Computed values

Task: estimate the transition-state theory on HSE06-D3(BJ)//r2SCAN+rVV10 result for the reaction O-H* + Hf(NMe2)4 → O-Hf(NMe2)3* + HNMe2 (Hf(NMe2)4 = tetrakis(dimethylamido)hafnium) at a full inhibitor layer of hexanethiol (bound by HexSH + OH* → C6H13S* + H2O; 4.2 per nm²), less one molecule per cell, on amorphous HfO2 with 6.7 OH per nm² (1.19 nm² cell, gas at 10 Pa) (remark: not checked against measurements; an unconfirmed saddle; one patch of a glass that a learned potential made; with estimated vibrations).
Answer: log10 of the forward rate constant from the adsorbed state (s⁻¹) at 250 °C -1.7

Task: estimate the transition-state theory on rev-vdW-DF2//r2SCAN+rVV10 result for the reaction O-H* + MoO2Br2 → O-MoOBr2(OH)* on amorphous Al2O3 surface bearing 7.2 OH groups per nm² (1.11 nm² cell, gas at 10 Pa) (remark: this method missed its lab check on sticking probabilities; includes a surface proton's move; one patch of a glass that a learned potential made; the slab has a lower form; with estimated vibrations).
Answer: log10 of the forward rate constant from the adsorbed state (s⁻¹) at 250 °C 5.6

Q: What does transition-state theory on HSE06-D3(BJ)//r2SCAN+rVV10 give for the reaction Mo(cht)(CO)3 → Mo(cht)(CO)2* + CO (Mo(cht)(CO)3 = tricarbonyl(cycloheptatriene)molybdenum) at a full inhibitor layer of acetylacetone (enol) (bound by Hacac + NH2* → C5H7O2* + NH3; 3.4 per nm²) on amorphous Si3N4 with surface densities of 4.3 NH2 and 4.3 NH per nm² (1.16 nm² cell, gas at 10 Pa) (remark: not checked against measurements; from a constrained structure, not a true saddle; its edge-sharing tetrahedra may be unusually reactive; one patch of a glass that a learned potential made; the slab has a lower form; with estimated vibrations)?
A: The log10 of the forward rate constant from the adsorbed state (s⁻¹) at 250 °C is -48.8.

Q: What does transition-state theory on optB88-vdW//r2SCAN+rVV10 give for the reaction Hf(NMe2)4 → C8H23HfN4* + H* (by C-H scission; Hf(NMe2)4 = tetrakis(dimethylamido)hafnium) at a full inhibitor layer of pyrrole (bound by pyrrole → C4H4N* + ½ H2; 4.7 per nm²) on bare W(110) (1.48 nm² cell, gas at 10 Pa) (remark: not checked against measurements; an unconfirmed saddle; with estimated vibrations)?
A: The log10 of the forward rate constant from the adsorbed state (s⁻¹) at 250 °C is -9.8.

Task: estimate the transition-state theory on optB88-vdW//r2SCAN+rVV10 result for the reaction Mo(CO)6 → Mo(CO)5* + CO at a full inhibitor layer of methanesulfonic acid (bound by MeSO3H + OH* → CH3SO3* + H2O; 3.4 per nm²) on amorphous SiO2 with 4.1 OH per nm² (1.45 nm² cell, gas at 10 Pa) (remark: not checked against measurements; one patch of a glass that a learned potential made; the slab has a lower form; with estimated vibrations).
Answer: log10 of the forward rate constant from the adsorbed state (s⁻¹) at 250 °C -7.0

Q: What does transition-state theory on rev-vdW-DF2//r2SCAN+rVV10 give for the reaction O-[C4H12NSi]* + MoO2Cl2 → O-MoOCl2(O[C4H12NSi])* at a full inhibitor layer of bis(dimethylamino)dimethylsilane (bound by SiMe2(NMe2)2 + H* → SiC4H12N* + C2H7N; 2.0 per nm²), less one molecule per cell, on amorphous TiO2 surface bearing 4.1 OH groups per nm² (1.46 nm² cell, gas at 10 Pa) (remark: not checked against measurements; one patch of a glass that a learned potential made; with estimated vibrations)?
A: The log10 of the forward rate constant from the adsorbed state (s⁻¹) at 400 °C is 4.9.

Q: What does transition-state theory on rev-vdW-DF2//r2SCAN+rVV10 give for the reaction C7H5O* + H2O → benzaldehyde + OH* at a full inhibitor layer of benzaldehyde (bound by benzaldehyde → C7H5O* + ½ H2; 2.5 per nm²) on clean Ru(0001) (1.57 nm² cell, gas at 10 Pa) (remark: r2SCAN+rVV10 missed its lab check on layers' densities and losses; includes a rearrangement of the surface; with estimated vibrations)?
A: The log10 of the forward rate constant from the adsorbed state (s⁻¹) at 250 °C is 2.4.

Q: What does transition-state theory on rev-vdW-DF2//r2SCAN+rVV10 give for the reaction Mo(MeCp)(CO)2(NO) → C8H6MoNO3* + H* (by C-H scission; Mo(MeCp)(CO)2(NO) = dicarbonyl(methylcyclopentadienyl)(nitrosyl)molybdenum) on clean Co(0001) (0.84 nm² cell, gas at 10 Pa) (remark: this method missed its lab check on sticking probabilities; other bonds change too; with estimated vibrations)?
A: The log10 of the forward rate constant from the adsorbed state (s⁻¹) at 250 °C is 2.9.

Q: What does transition-state theory on rev-vdW-DF2//r2SCAN+rVV10 give for the reaction HfI4 → HfI3* + I* on amorphous Ta2O5 with 4.7 OH per nm² (1.27 nm² cell, gas at 10 Pa) (remark: this method missed its lab check on sticking probabilities; a lower path may exist; includes a surface proton's move; one patch of a glass that a learned potential made; the saddle covers only part of the step; the slab has a lower form; with estimated vibrations)?
A: The log10 of the forward rate constant from the adsorbed state (s⁻¹) at 250 °C is 3.0.

Q: What does transition-state theory on rev-vdW-DF2//r2SCAN+rVV10 give for the reaction Ru(PhEt)(Et-chd) → Ru(PhEt)* + Et-chd* (Ru(PhEt)(Et-chd) = (1-ethyl-1,4-cyclohexadiene)(ethylbenzene)ruthenium) at a full inhibitor layer of butanethiol (bound by BuSH → C4H9S* + ½ H2; 5.6 per nm²), less one molecule per cell, on bare TiN(100) (1.78 nm² cell, gas at 10 Pa) (remark: not checked against measurements; a structure isn't fully relaxed; from a constrained structure, not a true saddle; the reference layer relaxed to a lower form; with estimated vibrations)?
A: The log10 of the forward rate constant from the adsorbed state (s⁻¹) at 250 °C is -33.6.

Task: estimate the transition-state theory on rev-vdW-DF2//r2SCAN+rVV10 result for the reaction MoCp2H2 → C10H11Mo* + H* (by C-H scission; MoCp2H2 = bis(cyclopentadienyl)dihydridomolybdenum) on bare Mo(110) (1.12 nm² cell, gas at 10 Pa) (remark: this method missed its lab check on sticking probabilities; the adsorbed molecule has a nearly broken bond; with estimated vibrations).
Answer: log10 of the forward rate constant from the adsorbed state (s⁻¹) at 250 °C 9.7

Task: estimate the transition-state theory on optB88-vdW//r2SCAN+rVV10 result for the reaction HfCp(NMe2)3 → C11H22HfN3* + H* (by C-H scission; HfCp(NMe2)3 = (cyclopentadienyl)tris(dimethylamido)hafnium) at a full inhibitor layer of ethanol (bound by EtOH → C2H5O* + ½ H2; 4.7 per nm²), less one molecule per cell, on clean Cu(111) (1.48 nm² cell, gas at 10 Pa) (remark: not checked against measurements; the inhibitors move aside, over an unknown barrier; with estimated vibrations).
Answer: log10 of the forward rate constant from the adsorbed state (s⁻¹) at 250 °C 1.3